Formula & Symmetry & System & Theory & Result \\
\hline
CoAlO$_{3}$ & No. 148 & (01$\bar{1}$2) surface plane, spin-unpolarized & r2SCAN & surface energy 1.9 J/m2 \\
BaCu$_{3}$ & No. 160 & - & r2SCAN & mass per unit volume 5.93 g/cc; decomposition energy ΔE$_{d}$ (compound minus competing phases) 153 meV atom⁻¹; cohesion energy 3.31 eV per atom; total DOS at the Fermi energy 0.51 per eV per atom \\
Y$_{2}$Mg$_{3}$Pb$_{3}$ & No. 193 & - & r2SCAN & mass per unit volume 6.47 g/cc; cohesion energy 3.13 eV per atom; total DOS at the Fermi energy 0.15 per eV per atom \\
Na$_{8}$Ta$_{9}$N$_{18}$ & No. 162 & (2$\bar{1}$$\bar{1}$3) surface plane & r2SCAN & vacuum work function 4.3 eV \\
Si$_{16}$S$_{31}$ & No. 1 & - & r2SCAN+rVV10 & modulus of elasticity 54 GPa \\
FeBe & No. 123 & (201) surface plane & r2SCAN & surface energy 2.7 J/m2 \\
TiWC$_{2}$ & No. 194 & (10$\bar{1}$1) surface plane & r2SCAN & vacuum work function 4.2 eV \\
Mg3In4 & I4/mmm & - & r2SCAN+rVV10 & ΔH$_{f}$ -0.1 eV per atom \\